- FeVO4 (Cmmm): PBEsol total magnetic moment per atom 0.3 Bohr magnetons per atom
- Mn₂HgTe₃ (Imm2): r²SCAN+rVV10 (remark: not the ground state) total magnetic moment per atom 1.7 Bohr magnetons per atom
- CoVS₂Br₂, 2D slab: PBE+U total magnetic moment per atom 0.3 Bohr magnetons per atom
- TiCrN₂ (P-6m2), pressurized to 4 GPa: r²SCAN+rVV10 total magnetic moment per atom 0.5 Bohr magnetons per atom
- hexagonal perovskite rubidium nickel trichloride, -2.25% (0001) biaxial strain: rev-vdW-DF2+U total magnetic moment per atom 0.4 Bohr magnetons per atom
- Sc₄CoP (P4/mcc): PBE total magnetic moment per atom 0.0 Bohr magnetons per atom
- Mg₃FeF₈ (Cmmm), [010]–[100] shear strain: +3.6%: LDA total magnetic moment per atom 0.3 Bohr magnetons per atom
- ZrFe₆Ge₆ (P6/mmm): SCAN total magnetic moment per atom 1.1 Bohr magnetons per atom